DFT results

* H_i in the interfacial region of HfSiO₄ on Si(001), 0.1 Å into the Si from interface 1, the upper (001) face of Si against HfSiO4, bonded to 1 O at charge +1, bonded to 1 Si at charge -1, Fermi level at the VBM of Si, against H2 molecules: DFT (r2SCAN) (remark: one site in one model; its rebonding leaves an atom further out short of a bond; not checked against measurements) formation energy (charge 0) 1.26 eV
* C_i near the SiO₂/4H-SiC(11̄00) interface, 5.1 Å into the amorphous SiO2 from interface 2, bonded to 1 O + 1 Si at charge +2, bonded to 1 O + 2 Si at charge -2, Fermi level at the VBM of 4H-SiC, against graphite: DFT (r2SCAN) (remark: one site in one model; includes a wider rearrangement of the stack; not checked against measurements) formation energy (charge 0) 3.96 eV
* atomic H adsorbed on Mo(321) precovered with 3.0 (CH3)3CN per nm², 1.67 nm² cell: optB88-vdW//rev-vdW-DF2 (remark: the same calculation in rev-vdW-DF2 missed its lab check on clean surfaces; the layer has a lower arrangement that the search missed; the search may have missed a lower arrangement of the layer) formation energy (against H2(g)) -0.84 eV
* Pt(111) with adsorbed CHCHCHCHC: rev-vdW-DF2 (remark: this method missed its lab check) formation energy (against CH4(g) and H2(g)) 4.64 eV
* a Ge vacancy near the interface of SiO2 on relaxed Si0.25Ge0.75(001), 3.3 Å into the Si0.25Ge0.75 from interface 2, at a site bonded to 3 Ge + 1 Si, Fermi level at the VBM of Si0.25Ge0.75, against Ge: HISS (remark: one site in one model; the defect moves or rebonds away from this site; its rebonding leaves an atom further out short of a bond; not converged with the cell's size; not checked against measurements) formation energy (charge -4) 7.37 eV
* interstitial O near the Al₂O₃–In₀.₅Ga₀.₅As(001) interface (As-terminated In₀.₅Ga₀.₅As), 0.2 Å into the In0.5Ga0.5As from interface 1, the upper As-terminated (001) face of In0.5Ga0.5As against Al2O3, bonded to 1 Al + 1 As at charge +2, bonded to 1 Al + 1 As at charge 0, Fermi level at the VBM of In0.5Ga0.5As, against O2 molecules: HISS (remark: one site in one model; not checked against measurements) formation energy (charge +2) -2.69 eV
* Rh(acac)(CO) adsorbed on Rh(100), acac: acetylacetonate: optB88-vdW//rev-vdW-DF2 (remark: the same calculation in rev-vdW-DF2 missed its lab check) formation energy (against Rh(s), CH4(g), H2O(g) and H2(g)) 4.70 eV
* CH₂ coadsorbed with EtCp on Ir(111) (EtCp preadsorbed at 1.9 nm⁻²), 1.61 nm² cell: RPBE//rev-vdW-DF2 (remark: the same calculation in rev-vdW-DF2 missed its lab check on clean surfaces; an adsorbed state may be short-lived) formation energy (against CH4(g) and H2(g)) 1.15 eV
* SiHI₂ adsorbed on silicon-terminated IrSi(011) (lattice axes b < a < c) with a precoverage of 7.6 Si per nm², 1.57 nm² cell: optB88-vdW//rev-vdW-DF2 (remark: the same calculation in rev-vdW-DF2 missed its lab check on clean surfaces) formation energy (against HI(g), SiH4(g) and H2(g)) -3.72 eV
* interstitial H in amorphous In-Sn-Zn oxide (In:Sn:Zn = 3:1:2), mean over 4 sites with 1 In + 1 Sn + 1 Zn around the hydroxyl's O, Fermi level at the conduction band minimum, against ½H2: hybrid DFT (HSE06) (remark: a learned potential made the glass; not checked against measurements) formation energy (charge +1) -1.07 eV
* interstitial O near the a-HfO₂/a-InGa₃Zn₂O₈ interface, 0.1 Å into the amorphous HfO2 from interface 2, bonded to 1 In + 2 O at charge +2, bonded to 2 Ga + 1 In + 1 Zn at charge -2, Fermi level at the VBM of amorphous InGa3Zn2O8, against O2 molecules: hybrid DFT (HSE06) (remark: one site in one model; the defect moves or rebonds away from this site; its depth differs with its charge; not checked against measurements) formation energy (charge +1) -0.48 eV
* germanium vacancy (V_Ge) in the vicinity of the Ge(001)-HfO₂ interface, 7.5 Å into the Ge from interface 1, the upper (001) face of Ge against HfO2, at a site bonded to 4 Ge, Fermi level at the VBM of Ge, against Ge: hybrid DFT (HSE06) (remark: one site in one model; includes a wider rearrangement of the stack; not checked against measurements) formation energy (charge +1) 3.34 eV
* Al(CH₃)₂* on Al/Ir-terminated IrAl(110) precovered with 7.8 Cl*/nm², 1.02 nm² cell: optB88-vdW//rev-vdW-DF2 (remark: the same calculation in rev-vdW-DF2 missed its lab check on clean surfaces) formation energy (against Al(s), CH4(g) and H2(g)) -0.42 eV
* hydrogen interstitial defect in a-In-W-O, In/W = 5/1, mean over 12 sites with 3 In around the hydroxyl's O, Fermi level at the conduction band minimum, against ½H2: hybrid DFT (HSE06) (remark: a learned potential made the glass; not checked against measurements; single trapped electrons weren't searched, and may be lower in hybrids) formation energy (charge +1) -0.60 eV
* CH₃N(CH₂)CH₃ adsorbate on the Al/Ru-terminated RuAl(110) facet: optB88-vdW//rev-vdW-DF2 (remark: the same calculation in rev-vdW-DF2 missed its lab check) formation energy (against CH4(g), NH3(g) and H2(g)) 1.97 eV
* SiO₂/Si(110) interface with a nearby oxygen vacancy, 2.4 Å into the amorphous SiO2 from interface 1, at a site bonded to 2 Si, Fermi level at the VBM of Si, against O2 molecules: HISS (remark: one site in one model; not converged with the cell's size; not checked against measurements) formation energy (charge +2) 7.46 eV